First-principles data

Task: estimate the r2SCAN+rVV10 with HSE06 band edges result for ZnGa₂O₄ (100) contacted by VB (010) (remark: this method failed a lab check: a barrier's change between two metals on one substrate).
Answer: electron injection barrier 1.81 eV and hole injection barrier 2.61 eV

Q: What does HSE06 + SOC give for InP/MgS₀.₁₈₇₅Se₀.₈₁₂₅ on InP(110)?
A: The valence-band edge of the first layer above that of the second layer is 1.455 eV, the computed band gap of the first layer is 1.384 eV and the computed band gap of the second layer is 3.602 eV.

Task: estimate the r2SCAN+rVV10 result for ZnSnSb₂ (101) grown on CdSnAs₂ (101), coincidence cell 2 (remark: not checked against measurements).
Answer: valence-band edge of the film above that of the substrate 0.61 eV and conduction-band edge of the film above that of the substrate 0.66 eV

Q: What does dielectric-dependent PBE0 give for amorphous Ta₂Ti₂O₉ on a monolayer MoS₂ substrate (remark: a learned potential made the glass; this method failed its lab check)?
A: The computed band gap of the dielectric is 5.152 eV.